Simulation summary

According to HSE06 on r2SCAN geometries, a Ga atom (bonded to 4 O; 1.99 Å from the defect) at an O vacancy (charge +2; the missing O was bonded to 2 In and 1 Ga; nearest metals Ga at 2.0 Å, In at 2.0 Å, In at 2.9 Å, In at 3.4 Å and Ga at 3.5 Å) in amorphous oxide with a metal composition of In:Ga:Zn = 1:2:1 (remark: such values missed their lab check; a learned potential made the glass; includes a lasting rearrangement of the glass) has a ⁷¹Ga QCC (C_Q) of -7.5 MHz.

At the ωB97M-V/C-PCM//B3LYP-D4 level, the acid hydrolysis of the Ge–F bond in [GeF4–F]⁻ by H3O⁺ in aqueous solution (3 further explicit waters, etchant at 1 mol/L, associative path) (remark: this method missed its lab check; the change with temperature is unreliable) shows a log10 of the per-bond transition state theory rate in s⁻¹ at 80 °C in 1 M etchant of 2.6 and a log10 of the per-bond transition state theory rate in s⁻¹ at 160 °C in 1 M etchant of 2.6.

At the HSE06 ΔSCF on r2SCAN geometries level, interstitial Ge in Si (silicon) (charge 0, atom: Si with 6 Si at 2.32 to 2.95 Å and 1 Ge at 2.45 Å, part of the defect) (remark: such values missed their lab check; one k-point can split like atoms by about 0.3 eV; the frozen core may make Si's shifts 10 to 20% too large) shows a Si 2p core-level shift relative to the perfect crystal of -0.06 eV.

According to r2SCAN molecular dynamics, the recoil ejection of TiO from the surface of clean TiN(100) surface after addition of 2.8 O/nm² (kick along the outward normal to the group TiO as a whole, which has 5 Ti-N bonds to the surface and whose Ti lies 1.65 Å below the highest atom, 0.71 nm² cell at 0 K, one trajectory after a recoil of 7.482 eV) has a magnetisation integrated within the TiO group's atomic spheres at t = 12.71 fs of 0.00 μ_B, a magnetisation integrated within the TiO group's atomic spheres at t = 23.52 fs of 0.48 μ_B, a magnetisation integrated within the TiO group's atomic spheres at t = 39.5 fs of 0.79 μ_B, a magnetisation integrated within the TiO group's atomic spheres at t = 59.15 fs of 0.96 μ_B, a magnetisation integrated within the TiO group's atomic spheres at t = 90.02 fs of 1.08 μ_B and a magnetisation integrated within the TiO group's atomic spheres at t = 132.13 fs of 1.11 μ_B.

According to r2SCAN with semicore states, an In atom (bonded to 5 O at 2.09 to 2.20 Å) in InGaZnO4 (amorphous, quench rate = 270 K/ps) (defect-free, quenched sample 3) (remark: such values missed their lab check, which had only other elements; a learned potential made the glass; the sign means little, as η is near 1) has a ¹¹⁵In nuclear quadrupole coupling constant (C_Q) of 238 MHz.

According to r2SCAN, Pca2₁ ZrO2 with 3.12% Sr on cation sites, compensated by vacancies on 1.56% of O sites (clamped to the polar phase's (001) plane at -1% biaxial strain, in its own lowest orientation, one quasi-random Zr31SrO63 cell) (remark: not checked against measurements) has a smallest pseudocubic lattice constant of 5.027 Å, a b_pc (a_pc ≤ b_pc ≤ c_pc) of 5.153 Å and a max(a_pc, b_pc, c_pc) of 5.244 Å.

At the r2SCAN+rVV10 level, P21/c HfO2 with 6.25% of the cations replaced by Al, charge-balanced by O vacancies at 1.56% site concentration (clamped to the polar phase's (001) plane at -1% biaxial strain, in its own lowest orientation, one quasi-random Hf30Al2O63 cell) shows a crystallographic density of 9.964 g/cc and an effective IR-active phonon frequency of 351 1/cm.

According to PBEsol, the asymmetric tilt GB with tilt axis [110], misorientation angle 90.0° and boundary planes (-1 1 0) and (0 0 -1) in CsCl-type NiAl (remark: not checked against measurements) has a grain boundary energy of 1.18 J/m^2.

At the harmonic transition-state theory on optB88-vdW//rev-vdW-DF2 level, CH3CH2C(C)(O)CHCHC* dissociation into CH3CH2C(O)CHCHC* and C* on Rh(211) (remark: the same calculation in rev-vdW-DF2 missed its lab check on barriers) shows a log10 of the forward rate coefficient in s⁻¹ at 200 °C of 4.7, a log10 of the forward rate coefficient in s⁻¹ at 300 °C of 6.2, a log10 of the forward rate coefficient in s⁻¹ at 400 °C of 7.3 and a log10 of the reverse rate constant in s⁻¹ at 300 °C, per site at unit coverages of 1.8.

At the ωB97M-V//ωB97X-D3(BJ) level, the gas-phase dissociative electron attachment e⁻ + SeH(OMe) → Se(OMe)⁻ + H (remark: not checked against measurements) shows a 0 K thermochemical threshold energy of 1.12 eV.

According to r2SCAN ΔSCF on r2SCAN+rVV10 geometries, a surface Cu atom (bonded to 9 Cu, and to Si of the adsorbate; level with the adsorbate-free surface's top heavy atom; Cu-Cu 2.49 to 2.58 Å, Cu-adsorbate Si 2.83 Å) beside reacted SiHCl3 (split into Cl2HSi (on Cu) and Cl (on Cu)) on clean Cu(111) surface (coverage 1.14 per nm²) (remark: its lab check passed, but had no case like this; other products may be lower) has a Cu 2p3/2 core-level binding energy relative to E_F (calibrated against one experimental peak) of 932.61 eV, a Cu 2p3/2 relative binding energy (substrate line set to zero) of -0.19 eV, a ΔBE_initial(Cu 2p3/2) vs. substrate peak of -0.33 eV and a final-state term of ΔE_B(Cu 2p3/2) relative to the substrate peak of 0.14 eV.

At the LC-ωPBE-D3(BJ)/SMD//B3LYP-D4 with no outer waters level, the aqueous conversion of [Sn(C2H3N3)(OH)(H2O)2]⁺ (distorted seesaw, singlet, ligand bound by 1 ring N, protonated at ring N) to [Sn(C2H3N3)(OH)(H2O)3]⁺ (square pyramidal, singlet, ligand bound by 1 ring N, protonated at ring N) (balanced by liquid water; ligand, in any protonation state: 1,2,4-triazole) (remark: not checked against measurements) shows a standard Gibbs free energy change at 25 °C of 14.8 kJ mol⁻¹.